With HSE06, we obtain for Na3GaS3 (space group P2_1/c, monoclinic) a volume per atom of 23 Å^3/atom.